hexagonal MoS2(0001) on hexagonal InGaO3(0001) by r2SCAN+rVV10 => work per unit area to separate the interface into two free surfaces 0.297 J m-2, shortest interatomic distance across the interface 3.13 Å, interface dipole -0.248 eV
Fm-3m Ag(111) on P42/nmc ZrO2(100), fit 4 by r2SCAN+rVV10 (remark: this method failed a lab check: work of separation) => work per unit area to separate the interface into two free surfaces 0.942 J m-2
antifluorite Na2O(111) on rhombohedral Al4C3(0001) by r2SCAN+rVV10 => work per unit area to separate the interface into two free surfaces 0.543 J m-2, shortest interatomic distance across the interface 1.89 Å, interface dipole -2.68 eV
monoclinic Nb6C5(021) on tetragonal YSi2(001) by r2SCAN+rVV10 => work per unit area to separate the interface into two free surfaces 2.60 J m-2, shortest interatomic distance across the interface 1.90 Å, work function of Nb6C5 minus that of YSi2 -1.01 eV
fcc Pt(100) on tetragonal LaOBr(001) by r2SCAN+rVV10 (remark: this method failed a lab check: work of separation) => work per unit area to separate the interface into two free surfaces 0.603 J m-2
trigonal AlPO4(0001) on chalcopyrite CuBS2(103) by r2SCAN+rVV10 => work per unit area to separate the interface into two free surfaces 0.843 J m-2, shortest interatomic distance across the interface 1.43 Å, interface dipole 1.87 eV
hexagonal Cr2AlC(10-10) on half-Heusler LiZnP(110) by r2SCAN+rVV10 (remark: this method failed a lab check: work of separation) => work per unit area to separate the interface into two free surfaces 1.50 J m-2
Cr(110) on TiO2-ended BaTiO3(001) (cubic perovskite structure) by r2SCAN+rVV10 (remark: this method failed a lab check: a work of adhesion's change between two substrates) => reversible work per unit area to separate the interface into two free surfaces 2.21 J m-2, W_adh (upper limit 2 × metal surface energy) 2.21 J m-2, wetting angle θ 107 deg
antifluorite Li2O(111) on orthorhombic Ca3SiO(110) by r2SCAN+rVV10 => work per unit area to separate the interface into two free surfaces 0.550 J m-2, shortest interatomic distance across the interface 2.43 Å, interface dipole -1.28 eV
rhombohedral PdCoO2(0001) on cubic Sc3InN(111), fit 4 by r2SCAN+rVV10 => work per unit area to separate the interface into two free surfaces 5.61 J m-2, shortest interatomic distance across the interface 1.91 Å, work function of PdCoO2 minus that of Sc3InN 3.89 eV
rock-salt MgO(100) on tetragonal AlInP2(100) [zincblende (110)], fit 2 by r2SCAN+rVV10 => work per unit area to separate the interface into two free surfaces 0.472 J m-2, shortest interatomic distance across the interface 1.85 Å, interface dipole -1.57 eV
Fm-3m BaF2(111) on Fm-3m ZrO2(111) by r2SCAN+rVV10 => work per unit area to separate the interface into two free surfaces 0.540 J m-2, shortest interatomic distance across the interface 2.13 Å, interface dipole -0.966 eV